r2SCAN gives a neutral titanium-site vacancy (V(Ti)) in TiMo2Pt (space group P42/mmc, No. 131) (32-atom simulation cell, with respect to the elemental phases) an energy of formation of 2.34 eV.
r2SCAN gives neutral vanadium on the tantalum site in Ta2VW3 (space group P4/mmm, No. 123) (24-atom simulation cell, with respect to the elemental phases) an energy of formation of 0.23 eV.
PBEsol gives a neutral Bi vacancy in PdSn6Bi2 (space group P31m) (27-atom cell, from the pure elements) an energy of formation of 0.51 eV.
r²SCAN+SOC gives a neutral platinum-site vacancy (V(Pt)) (8-fold site) in Ca2ZrPt3Ge4 (space group P-4m2, No. 115) (30-atom simulation cell, with respect to the elemental phases) an energy of formation of 2.68 eV.
HSE06 predicts that neutral calcium on the indium site (Ca(In)) in CaCu4In (space group F-43m, No. 216) (24-atom simulation cell, with respect to the elemental phases) (remark: doubtful: it includes the strain energy of another functional's geometry) has an energy of formation of 1.27 eV.
r2SCAN gives a neutral strontium self-interstitial (Sr(i)) in SrSnS3 (space group Cmcm, No. 63) (30-atom simulation cell, with respect to the elemental phases) an energy of formation of 0.15 eV.
PET-OMAD-S (machine-learned potential) predicts that neutral magnesium on the indium site (Mg(In)) in Mg3RhPt2In3 (space group P31m, No. 157) (54-atom simulation cell, with respect to the elemental phases) has an energy of formation of -0.05 eV.
r2SCAN gives a neutral Ga-on-Co antisite in Fe3Co4Ga (space group P4/mmm) (32-atom cell, from the pure elements) an energy of formation of 0.87 eV.